Calculations on the oxygen–titanium complex (O$_{\mathrm{i}}$–Ti$_{\mathrm{Ga}}$) in monoclinic Ga$_2$O$_3$ (charge 0, spin 1/2, on the Ga site with 6 O at a mean 2.00 Å, about C1 symmetry, nucleus: Ga with 4 O at 1.83 to 1.90 Å, 2.38 Å from the atom with the most spin) with HSE06 (remark: this charge is never the stable one; the isotropic part lacks core polarization) yield a ⁶⁹Ga isotropic hyperfine coupling of -35.2 MHz and an anisotropic part (A∥ − a$_{iso}$)/2 of the ⁶⁹Ga hyperfine interaction of -0.87 MHz.

With PBEsol on HSE06 geometries, we obtain for the sulfur–lithium complex (S$_{\mathrm{N}}$–Li$_{\mathrm{Ga}}$) in wurtzite GaN [P6$_3$mc] (charge +1, spin 1, about Cs symmetry, nucleus: Ga with 4 N at 1.94 to 1.95 Å, 3.53 Å from the atom with the most spin, mean of 2 alike) (remark: the isotropic part lacks core polarization) a ⁶⁹Ga isotropic hyperfine coupling of -8.18 MHz and an anisotropic part (A∥ − a$_{iso}$)/2 of the ⁶⁹Ga hyperfine interaction of 0.29 MHz.